Computed values

Formula & Symmetry & Case & Theory & Result \\
\hline
FeCr$_2$S$_2$Se$_2$ & C2/m & - & MACE-MPA-0 (machine-learned potential) & lowest zone-center optical phonon frequency (negative if imaginary) 77.21 cm-1 \\
CsAuCuCl$_3$ & Ama2 & +1.6% uniaxial deformation along [100] & WC & calculated E$_g$^dir 1.240 eV \\
TaSbO$_5$ & Amm2 & - & DFT-PBEsol & volume 13.8 Å³ per atom \\
Tl$_3$PBr$_6$ & Fm$\bar{3}$m & at 1 GPa & DFT (LDA) & calculated E$_g$^dir 0.309 eV \\